First-principles data

PaTaN3 [Pnma] | r2SCAN meta-GGA | volume 11.8 Å³ per atom